DFT results

When a surface Pt atom (bonded to 9 Pt, and to C of the adsorbate; 0.2 Å above the adsorbate-free surface's top heavy atom; one of 2 alike) beside reacted InMe3 (split into CH3In (on Pt) and 2 × CH3 (on Pt)) on pristine Pt(111) (adsorbed at an areal density of 0.94/nm²) is calculated with r2SCAN+rVV10 (remark: other products may be lower), the shortest Pt–Pt bond length is 2.76 angstrom, the length of the longest platinum–platinum bond is 2.93 angstrom and the Pt–C bond length to the adsorbate is 2.06 angstrom.